{"compound": "hydroxylated α-cristobalite SiO2(101) with 4.9 single silanols per nm²", "system": "reaction O-H* + SiMe3Cl + NH3 → O-SiMe3* + NH3·HCl (first ligand exchange), 1.63 nm² simulation cell", "method": "HSE06-D3(BJ)//r2SCAN+rVV10", "remark": "r2SCAN+rVV10 missed its lab check on barriers; a higher saddle may lie on the way; the saddle covers only a later part of the step", "E_a (relative to the path's starting point) [eV]": 1.17, "E_TS relative to separated reactants [eV]": -0.54, "ΔE‡_rev (adsorbed products) [eV]": 1.27}